Calculated properties

We ran r2SCAN+U+rVV10 on InMnBr3 (Pnma, no. 62) and found that its C11 is 27.4 GPa, its C12 is 17.6 GPa, its C13 is 16.5 GPa, its C22 is 44.0 GPa, its C23 is 14.5 GPa and its C33 is 34.6 GPa.

We ran DFT (r2SCAN) on lead sesquioxide (Pnma, no. 62) and found that its C11 is 186 GPa, its C12 is 90.6 GPa, its C13 is 102 GPa, its C22 is 185 GPa, its C23 is 103 GPa and its C33 is 174 GPa.

We ran r2SCAN+rVV10 on NiNb2Se4S2 (C2/m, no. 12) and found that its C11 is 40.0 GPa, its C12 is 12.6 GPa, its C13 is 17.0 GPa, its C22 is 154 GPa, its C23 is 31.5 GPa and its C33 is 151 GPa.

We ran r2SCAN+rVV10 on Sr2OI2 (Ibam, no. 72) and found that its C11 is 31.3 GPa, its C12 is 26.6 GPa, its C13 is 21.0 GPa, its C22 is 54.8 GPa, its C23 is 17.1 GPa and its C33 is 71.8 GPa.